Calculations on the (101) face of Ti2V3C5 [C2/m, no. 12] with r²SCAN yield a surface energy of 1.49 J/m². Calculations on the (001) surface of TlTaO3 [C2/m] with r²SCAN yield a surface energy of 0.25 J/m².